Q: What does PET-OMAD, Reuss's bound at 300 K (on a structure that the potential relaxed and DFT didn't) give for Ta$_3$Os$_9$Si$_3$B$_2$ in P$\bar{6}$2m?
A: The Reuss bulk modulus at 300 K from a machine-learning interatomic potential is 292 GPa.

Task: estimate the r2SCAN meta-GGA result for PdSnBi in F$\bar{4}$3m.
Answer: net magnetic moment μ 0.00 Bohr magnetons per atom

Task: estimate the HSE06 hybrid DFT result for Rb$_2$MgSiS$_4$ in C2.
Answer: calculated minimum vertical gap between the valence and conduction bands 4.33 eV

Q: What does r2SCAN meta-GGA give for TiFeAs in P4/nmm (NM calculation)?
A: The density is 7.19 g/cm³, the cohesion energy is 4.61 eV per atom and the density of states at the Fermi level is 0.926 per eV per atom.

Q: What does HSE06 hybrid DFT give for Pt$_4$Se$_3$Cl$_2$ in Pmmm?
A: The calculated energy band gap is 1.18 eV.

Task: estimate the DFT (PBE) result for imiterite (Ag$_2$HgS$_2$).
Answer: ΔE$_f$ -0.07 eV per atom

Q: What does r²SCAN+U+rVV10 give for KVHCl$_2$ in Cmcm?
A: The ΔE$_f$ is -1.36 eV per atom.

Task: estimate the r²SCAN+U result for FeGaTeO6 in Cmmm.
Answer: density 6.08 g/cm³ and decomposition energy ΔE$_d$ (compound minus competing phases) 6 meV per atom

Task: estimate the r2SCAN meta-GGA result for Li$_3$ScS$_3$ in P6$_3$mc.
Answer: atomic volume 16.4 Å³ per atom

Task: estimate the HSE06 hybrid DFT result for CoO$_2$H in Pnnm.
Answer: calculated minimum vertical gap between the valence and conduction bands 3.89 eV

Task: estimate the r²SCAN linear response result for Rb7Pd6PtF21 in R-3.
Answer: paramagnetic Curie temperature θ$_p$ from linear-response theory -995 K

Q: What does DFT (PBE) give for Hf$_5$OsSb$_2$ in I4/mcm?
A: The density is 12.84 g/cm³, the decomposition energy ΔE$_d$ (compound minus competing phases) is 18 meV per atom, the cohesion energy is 6.21 eV per atom and the density of states at the Fermi level is 0.82 per eV per atom.

Q: What does r²SCAN+U give for BaYFeO4 in Pnma?
A: The calculated energy band gap is 2.61 eV.

Task: estimate the r²SCAN+rVV10 result for Tl$_4$AgInTe$_4$ in I222.
Answer: net magnetic moment μ 0.00 Bohr magnetons per atom

Task: estimate the r2SCAN meta-GGA result for Y$_2$Cu$_2$In in P4/mbm (element: H).
Answer: average binding energy of interstitial H 0.69 eV per atom, volumetric strain ΔV/V$_0$ due to filling with H 2.6 %, hydrogen uptake in atoms per formula unit 2, energy above the convex hull of competing phases when fully loaded with hydrogen 67 meV per atom and absolute value of the volume change per inserted hydrogen atom 1.3 Å³

Task: estimate the r²SCAN+rVV10 result for YAsTe in P4/nmm.
Answer: ΔE$_f$ -1.34 eV per atom

Task: estimate the r²SCAN+U result for SrMnO$_3$ in Pm$\bar{3}$m.
Answer: elastic shear modulus 129 GPa and Young modulus 314 GPa

Q: What does r²SCAN+U give for Ba$_3$AgCoFeO$_8$ in P3m1?
A: The calculated minimum vertical gap between the valence and conduction bands is 0.92 eV.

Q: What does r2SCAN meta-GGA give for EuCdSi in P6$_3$/mmc?
A: The bulk modulus B is 48 GPa.

Task: estimate the r²SCAN+U+rVV10 result for Mn$_3$O$_4$ in I4$_1$/amd.
Answer: net magnetic moment μ 0.00 Bohr magnetons per atom
In experiments on Mn3O4 (I41/amd), the saturation moment per atom is 0.264 μB (body-centred tetragonal, 0 K).

Task: estimate the HSE06 hybrid DFT result for SbTeBr in P3m1.
Answer: calculated energy band gap 1.26 eV

Q: What does DFT (PBE) give for K$_3$TaTe$_4$ in R3c?
A: The atomic volume is 40.8 Å³ per atom.

Task: estimate the r2SCAN meta-GGA result for Zr$_2$Sn$_3$O$_{10}$ in C2/m.
Answer: atomic volume 12.3 Å³ per atom

Q: What does r²SCAN+rVV10 give for PBr$_3$ in Pnma?
A: The density is 3.56 g/cm³, the decomposition energy ΔE$_d$ (compound minus competing phases) is -55 meV per atom and the cohesion energy is 2.39 eV per atom.
Experiment gives it a density of 3.47 g/cm³ (from unit cell).